## monoclinic (P21/c) ZrO2 with Mg on 6.25% of the cation sites and Mo on 6.25% of the cation sites, stress-free, one quasi-random Zr28Mg2Mo2O64 cell
LDA results
remark: not checked against measurements
min(apc, bpc, cpc): 5.063 Å
bpc (apc ≤ bpc ≤ cpc): 5.157 Å
longest pseudocubic lattice constant: 5.218 Å

## sapphire (aluminum(III) oxide), Mg substitutional on Al (Mg_{Al}), N↑ − N↓ equivalent to 2 μB at q = +1 and 1 μB at q = 0
HISS + one-dimensional multiphonon theory with HSE06 coupling results
remark: such values missed their lab check badly, and real capture can be far faster
direct non-radiative multiphonon capture cross-section for holes at 300 K, defect initially in charge state 0: 6.7e-17 cm²

## monoclinic gallium sesquioxide, Hf substitutional on Ga (Hf_{Ga}), Ga_oct site, defect charge +1
PBEsol (partly with r²SCAN force constants) + T-matrix results
remark: not checked against measurements; the defect's scattering is probably a little low; a charged defect's resonance can depend on the cell's size
lowest resonant phonon-scattering frequency, sharp or broad, from the scattering phase shifts: 2.3 THz

## Re migration along a Σ3 [11̄0](112) symmetric tilt boundary of bcc-Mo
RPBE results
remark: the same calculation in r2SCAN missed its lab check
E(substitutional Re) − E(most stable Re state there): 0.00 eV
energy of the Re–vacancy complex on Mo sites above the most stable Re configuration there: 2.38 eV

## hafnium zirconate (HfZrO₄) (Pc), N substitutional on O adjacent to a Ti substitutional on Hf (N_{O}–Ti_{Hf}), polar orthorhombic phase, alternating Hf and Zr (001) planes, +3 charge state, 3-fold coordinated O site, C1 symmetry
RPBE at r²SCAN's lattice results
average N–O bond length over 2 bonds to the defect N: 1.453 Å

## gaseous MoOI2, name: diiodooxomolybdenum
G0W0@ωB97X-D3(BJ)//ωB97X-D3(BJ) results
remark: not checked against measurements
binding energy of occupied level 13 counted down from the HOMO, degenerate levels counted once: 21.1 eV
binding energy of occupied level 14 counted down from the HOMO, degenerate levels counted once: 28.9 eV

## the aqueous equilibrium [Sn(C6H5O2)(H2O)2]⁺ ⇌ [Sn(C6H4O2)(H2O)2] + H⁺, ligand, in any protonation state: catecholate
PBE0-D3(BJ)/SMD//B3LYP-D4 with no outer waters and a literature proton hydration energy results
remark: the same calculation in ωB97M-V/SMD missed its lab check; the method's mean absolute error on like measurements is 4.1 log units
acidity constant pK_a at 25 °C: 0.2

## polar orthorhombic (Pca21) ZrO2 with Al on 6.25% of the cation sites and Ta on 6.25% of the cation sites, (001) film at 0% biaxial strain, one quasi-random Zr28Al2Ta2O64 cell, uniform polarization reversal with oxygen crossing the cation planes, through Pbcm
r²SCAN results
remark: not checked against measurements
polarization switching barrier: 151.1 meV per formula unit
end-point energy difference of the switching path (final minus initial) at fixed dopant arrangement: 1.3 meV per formula unit
spontaneous polarization Ps (half the switched charge along c): 77.8 μC cm⁻²

## amorphous indium gallium zinc oxide with an atomic ratio of In:Ga:Zn = 3:2:1, H atom (of a hydroxyl; nearest O at 0.969 and 2.38 Å; its O has In at 2.21 Å (which has 6 O), In at 2.22 Å (5 O), In at 2.55 Å (4 O)) at interstitial H (charge -1; as a hydroxyl; nearest metals In at 2.6 Å, Ga at 2.6 Å, In at 2.6 Å, In at 2.6 Å and Ga at 2.9 Å)
LAK on r²SCAN geometries results
remark: such values missed their lab check, which had only other elements; a learned potential made the glass; it may ionize in a larger cell; metals trap two of the electrons, and in HSE06 such forms are almost never as stable as charge +1
²H quadrupolar coupling constant (C_Q): 0.290 MHz
η (EFG): 0.03

## beta-Si3N4 (P63/m), Mg on Si's site next to P on Si's site, charge 0, spin 1/2, about C1 symmetry, nucleus: P with 4 N at 1.57 to 1.69 Å, part of the defect, 3.56 Å from the atom with the most spin
r²SCAN on HSE06 geometries results
Voronoi spin population of the atom: 0.001 electrons

## cubic Al₄Sb₃As (P4̄3m), Zn interstitial defect (Znᵢ), chemically ordered alloy, growth conditions giving the lowest formation energy, Δμ(Zn) = 0 eV with respect to elemental Zn
r²SCAN+rVV10 with HSE06 band edges results
remark: a lower state may be missing; not checked against measurements
energy of formation for net charge +2 with the electron chemical potential at the VBM: 0.54 eV
energy of formation for net charge +1 with the electron chemical potential at the VBM: 0.78 eV
energy of formation for net charge 0 with the electron chemical potential at the VBM: 1.54 eV
ΔHf (EF = E_VBM + Eg/2): 1.49 eV

## Al/Mo co-substituted HfO₂ (monoclinic, P21/c) with cation fractions of 12.5% and 6.25%, respectively, zero external stress, random alloy modelled by one Hf₂₆Al₄Mo₂O₆₄ SQS
GGA-PBEsol results
remark: not checked against measurements
min(apc, bpc, cpc): 5.052 Å
bpc (apc ≤ bpc ≤ cpc): 5.092 Å
longest pseudocubic lattice constant: 5.283 Å

## 4H polytype of SiC (P6₃mc) with manganese substituted for 6.25% of its silicon atoms (3.0×10²¹ dopants per cm³), neutral dopant in a periodic supercell, quasi-cubic site with 4 C neighbors, undoped r2SCAN lattice parameters, 3m site symmetry, without SOC
TASK on r²SCAN geometries results
remark: not checked against measurements; another form is close in energy, and other methods may prefer it
mean energy of the lowest minority-spin Mn d level in the conduction band above the valence band edge: 3.61 eV
bottom edge of the lowest Mn d level (minority spin) in the CB relative to the VBM: 2.96 eV
upper band edge of the lowest minority-channel Mn d state in the conduction band relative to the VBM: 4.14 eV
electron filling of the lowest spin-minority Mn d-derived level in the conduction band: 0.0 %
Mn site-projected fraction of the lowest minority-channel Mn d-like CB state: 76 %

## interstitial Rh in amorphous Zn₂SiO₄, in the +2 charge state, mean over the most stable site of each cell
r²SCAN results
remark: this method missed its lab check; a learned potential made the glass
shortest interatomic distance from Rh: 2.02 Å

## W-site P in amorphous W₆₄B₂₀N₁₆, averaged over sites
PBEsol on r²SCAN geometries results
remark: not checked against measurements; a learned potential made the glass; some hops don't start from their lowest state; sites were chosen for an easy hop of the host's atom
migration barrier into a neighboring W vacancy: 0.36 eV

## CH₃CH₂OH adsorbed on Ru(0001) precovered with 1.3 dmbd per nm², 1.59 nm² cell, dmbd: 2,3-dimethylbutadiene
rev-vdW-DF2 results
remark: this method missed its lab check on clean surfaces
Ead (negative = bound): -0.74 eV

## cubic boron nitride, vacancy on the N sublattice (V_{N}), N↑ − N↓ equivalent to 0 μB at q = +3 and 1 μB at q = +2
HSE results
remark: such values missed their lab check
Franck–Condon shift dFC in charge state +3, from the geometry of charge state +2: 0.93 eV
Huang–Rhys factor S for relaxation in charge state +3 from the geometry of charge state +2: 9.4
effective phonon energy at charge +3, +3/+2 configuration coordinate: 92 meV
Franck–Condon shift dFC in charge state +2, from the geometry of charge state +3: 0.90 eV
Huang–Rhys factor S for relaxation in charge state +2 from the geometry of charge state +3: 9.1
effective phonon energy at charge +2, +3/+2 configuration coordinate: 91 meV

## oxygen vacancy (V_O) close to the interface of ZnO(112̄0) with amorphous Al₂O₃, 5.6 Å into the ZnO from interface 2, site bonded to 4 Zn
TASK results
remark: one site in one model; the same calculation in HSE06 missed its lab check
Hubbard U of the defect level, U_eff, with q = +1 as the middle charge state: -0.77 eV

## bare Ir(111), band of the bend of SiH bonded to three Ir (the higher in wavenumber of 2 such; one mode per cell) at the reacting site after the step SiH3* → SiH2* + H* (earlier: SiH4 dissociates at its bond to H), 1.0 nm² cell
r²SCAN+rVV10 results
remark: such values missed their lab check in r2SCAN+rVV10; one H had left the Si atom beforehand, which the equation doesn't show; the product may have lower forms
harmonic vibrational wavenumber ν̃: 605 cm-1
harmonic wavenumber with deuterium substituted for hydrogen: 429 cm-1

## gas-phase dissociative ionization e⁻ + P(iPr)3 → P(iPr)2⁺ + iPr + 2 e⁻
PBE0-D3(BJ)//ωB97X-D3(BJ) results
remark: not checked against measurements
Eth (thermochemical, 0 K): 9.71 eV

## gas-phase protolysis Sc(Me-amd)3 + CH3OH → Sc(Me-amd)2(CH3O) + HMe-amd, HMe-amd: N,N'-dimethylacetamidine, Me-amd: N,N'-dimethylacetamidinate
r²SCAN-D4//ωB97X-D3(BJ) results
remark: the same calculation in ωB97M-V missed its lab check on activation energies; the saddle lies below the separated products
298 K activation enthalpy for the singlet channel measured from the separated-reactant asymptote: -61.0 kJ/mol

## hexagonal AlTi₂C (P6₃/mmc), vacancy-mediated Sn diffusion, occupying the Al lattice site, associated with a missing Al atom
r²SCAN results
Bader charge on Sn in the most stable configuration: -1.31 e
Sn magnetic moment in the lowest-energy configuration: 0 μ_B
relaxation volume in the lowest-energy state: 3.6 Å³
shortest Sn-Ti distance in the lowest-energy state: 2.86 Å
shortest Sn-Al distance in the lowest-energy state: 3.10 Å

## copper substituting for gallium together with added hydrogen near the amorphous SiO₂/amorphous InGaZnO₄ interface, d_int = 2.8 Å (in a-InGaZnO₄, from interface #1)
HSE results
remark: one site in one model; the glass itself may hold the carrier; involves a charge at which the stack's own anions bond to each other; a broken-symmetry spin state; not checked against measurements
(+3/+2) charge transition level above the a-InGaZnO₄ VBM: 0.22 eV

## Ga-Zn-O in the amorphous phase (Ga:Zn at. ratio 1:5), O atom (bonded to 4 Zn at 1.92 to 2.07 Å), defect-free, melt-quenched sample 6
r²SCAN with semicore states results
remark: such values missed their lab check; a learned potential made the glass
¹⁷O quadrupole coupling C_Q (eQV_zz/h): 2.79 MHz